Simulation summary

Q: What does r2SCAN ΔSCF on r2SCAN+rVV10 geometries give for a surface Hf atom (bonded to 6 O, and to O of the adsorbate; 1.4 Å below the adsorbate-free surface's top heavy atom) beside adsorbed atomic O on pristine (1̄11) facet of m-HfO₂ (surface coverage 0.76 nm⁻²) (remark: its lab check passed, but had no case like this; its calibration, in a metal, may not carry over; less sure for a transition metal in a compound)?
A: The core-level Hf 4f7/2 binding energy (from the vacuum level of the adsorbate-free surface, calibrated to one measured line) is 21.86 eV.